Calculated properties

Formula; Symmetry; System; Functional; Remark; Ionization energy [eV]; observed
As2 Te3; #12; 2D sheet, 2 layers; PBE+D3; -; 4.70; -
H4CdZnO4; P2/m; sheet, 2 layers; HSE06@PBE; -; 5.41; -
S5 Se1 Sn3; -; 2D sheet; HSE06@PBE; doubtful; 7.31; -
Mo1 Se1 Te1; #160; 2D sheet, 1 layer; LDA; doubtful; 5.02; -
hexagonal diamond Sn; P63/mmc; (0001) surface, 7.6 Å film, hydrogen-capped; PBEsol; -; 4.58; -
wurtzite InN; -; (11-20) face, 5.4 Å film; PBEsol; -; 5.25; -
Ge2 Si1; #12; (100) face, 11.9 Å film, hydrogen-capped; PBE; -; 4.35; -
C2 Hf1 Si1; #160; (11-20) face, 6.6 Å film; HSE06@PBE; -; 4.21; -
perovskite MgGeO3; -; (001) face, 7.4 Å film; LAK; -; 7.05; -
Na3As-type Na3Sb; -; (0001) face, 4.8 Å film; PBE; -; 2.77; Na3Sb (P63/mmc): ionisation energy = 3.1 eV (film, effective photoemission threshold of photocathode)
Se1 Zn1; -; thin (10-10)-oriented layer, about 10 Å thick; PBE; -; 5.61; -
Al2 As1 P1; #31; (110) face, 3.4 Å film; PBEsol; -; 5.77; -
WMoS3Te; Pm; sheet, 2 layers; r2SCAN+D3(BJ); doubtful; 6.00; -
SnGeSe2; Pmc21; sheet, 2 layers; HSE06@PBE; doubtful; 5.16; -
Pb4 S1 Se2 Te1; #99; (110) face, 12.3 Å film; PBEsol; -; 4.45; -
Al5 As1 P4; #44; (100) face, 7.8 Å film; PBE+D3(BJ); -; 5.66; -
In2 Se1 Te1; #160; 2D sheet, 3 layers; PBE+D3(BJ); doubtful; 4.83; -
S3 Se3 Sn2 Ti1; #146; 2D sheet, 3 layers; HSE06; doubtful; 6.60; -
KF; -; (001) film, about 14 Å thick, with Ag for the outermost K; LDA; -; 6.55; -
SrH2; Fm-3m; (311) surface, 10.6 Å film; LDA; -; 4.06; -
δ-GaSe; P63mc; sheet, 3 layers; HSE06@PBE; -; 5.67; GaSe (phase not stated): ionisation energy = 5.4 eV
CsCl-type CsBr; Pm-3m; (110) surface, 15.0 Å film; PBEsol; -; 5.24; CsBr (Pm-3m): ionisation energy = 7.29 eV (photoelectric threshold)
Bi1 Ge1 Sb1 Te4; #160; 2D sheet, 2 layers; rev-vdW-DF2; doubtful; 4.84; -
α-PtO2; P-3m1; sheet, 2 layers; r2SCAN; -; 7.26; -